DFT results

Formula & System & Theory & Mean distance to the closest neighbouring atom [angstrom] & Vertical distance between the top and bottom atoms [angstrom] & Distance from a substituent to the closest unsubstituted atom of the slab [angstrom] \\
\hline
Ga$_3$Pt$_2$ & (0001)-oriented film, about 10 Å thick, with Ge for the outermost Ga & PBEsol & 2.575 & 8.908 & 2.634 \\